Hf3Ta2S2Se8 (P1), I substituting for Se (site 1 of 8), 1 in 16; MVS; mean density of states in a window of roughly ±0.4 eV centred on E_F 0.206 states/eV per atom
Rh₁₄CuAl (P4/mmm, tetragonal); DFT (r2SCAN); mean density of states in a window of roughly ±0.4 eV centred on E_F 1.242 states/eV per atom
NbTi₂C₃ (P-3m1, trigonal); BLYP; mean density of states in a window of roughly ±0.4 eV centred on E_F 0.285 states/eV per atom
LaPtIn₃ (I4mm, tetragonal), Sn incorporated on the In sublattice (9-fold site), 1 in every 15 substituted; DFT (r2SCAN); mean density of states in a window of roughly ±0.4 eV centred on E_F 0.433 states/eV per atom
CaPtSn (P31m, trigonal); HSE03; mean density of states in a window of roughly ±0.4 eV centred on E_F 0.388 states/eV per atom
Y₂RhAl₈ (P4/mmm, tetragonal), Zn incorporated on the Al sublattice (site 3 of 3), 12.5% Zn doping; r²SCAN+D3(BJ)-ATM; mean density of states in a window of roughly ±0.4 eV centred on E_F 0.274 states/eV per atom
VNbO4 (P-421m), H substituting for O (next to 2 Nb and 1 V), 12.5% H; DFT (r2SCAN); mean density of states in a window of roughly ±0.4 eV centred on E_F 0.242 states/eV per atom; spin polarization P close to the Fermi level 97.09 %; total spin moment m_s of the cell 5 μ_B; maximum spin magnetic moment on a single atom 2.123 μ_B
HfPt3Se6Te2 (P3m1), P substituting for Se (site 2 of 6), 1 in 18; r²SCAN+D3(BJ); mean density of states in a window of roughly ±0.4 eV centred on E_F 0.273 states/eV per atom
Ti₄N (Cmmm, orthorhombic), O incorporated on the N sublattice, 1 in every 6 substituted; hybrid DFT (HSE06); mean density of states in a window of roughly ±0.4 eV centred on E_F 0.389 states/eV per atom
MgScGa (Pnma); DFT (r2SCAN); mean density of states in a window of roughly ±0.4 eV centred on E_F 0.511 states/eV per atom
LaRhAl₅ (P4/mmm, tetragonal), neutral La monovacancy, 28 atoms per supercell; hybrid DFT (HSE06); mean density of states in a window of roughly ±0.4 eV centred on E_F 0.294 states/eV per atom
Ag₂Al (P2/m, monoclinic), Mg incorporated on the Ag sublattice (next to 10 Ag and 2 Al), 1 in every 16 substituted; r²SCAN+SOC; mean density of states in a window of roughly ±0.4 eV centred on E_F 0.246 states/eV per atom
TiRh₂Sn (Immm, orthorhombic); SG4; mean density of states in a window of roughly ±0.4 eV centred on E_F 0.604 states/eV per atom
Au₃Cu₁₂Zn₁₀Ag₂ (C2, monoclinic), large pair separation; HISS (remark: doubtful); mean density of states in a window of roughly ±0.4 eV centred on E_F 0.243 states/eV per atom
VMo2CrN4 (P3m1), Ti substituting for V, 1 in 4; DFT (PBEsol); mean density of states in a window of roughly ±0.4 eV centred on E_F 0.410 states/eV per atom; total spin moment m_s of the cell 0.023 μ_B
Mn₂FeGaC (P2/m, monoclinic), N incorporated on the C sublattice, 1 in every 6 substituted; DFT (PBEsol) (remark: doubtful: it relaxed to a cell whose proportions differ from the given one's by over 8%); mean density of states in a window of roughly ±0.4 eV centred on E_F 0.822 states/eV per atom; spin polarization P close to the Fermi level -23.80 %; total spin moment m_s of the cell 18.12 μ_B; maximum spin magnetic moment on a single atom 1.185 μ_B
LiTl₂TiCl₆ (R-3, rhombohedral), neutral Ti monovacancy, 40 atoms per supercell; DFT (r2SCAN); mean density of states in a window of roughly ±0.4 eV centred on E_F 0.002 states/eV per atom; total spin moment m_s of the cell 0.000 μ_B; maximum spin magnetic moment on a single atom 0.000 μ_B
Pd₃NiSn₆ (P2₁/c, monoclinic), neutral Sn monovacancy (next to 1 Ni, 4 Pd and 4 Sn), 40 atoms per supercell; r²SCAN+rVV10; mean density of states in a window of roughly ±0.4 eV centred on E_F 0.418 states/eV per atom
Au₈Ag₃Ga₂ (Cmmm, orthorhombic); r²SCAN-L; mean density of states in a window of roughly ±0.4 eV centred on E_F 0.313 states/eV per atom
SrRu₂GeP (I4mm, tetragonal); HISS+SOC; mean density of states in a window of roughly ±0.4 eV centred on E_F 0.337 states/eV per atom
In3Se (R-3m); DFT (PBEsol); mean density of states in a window of roughly ±0.4 eV centred on E_F 0.385 states/eV per atom
La2PdCuGe2 (P-6m2), Si substituting for Ge (next to 3 Pd), 12.5% Si; DFT (r2SCAN) (remark: doubtful); mean density of states in a window of roughly ±0.4 eV centred on E_F 0.517 states/eV per atom
MoNbAs3 (C2/m), Si substituting for As (next to 3 Mo and 1 Nb), 1 in 18; DFT (r2SCAN); mean density of states in a window of roughly ±0.4 eV centred on E_F 0.437 states/eV per atom
Ti3Co2Cu3 (P-62m), Pd substituting for Cu, 1 in 9; DFT (PBEsol); mean density of states in a window of roughly ±0.4 eV centred on E_F 0.702 states/eV per atom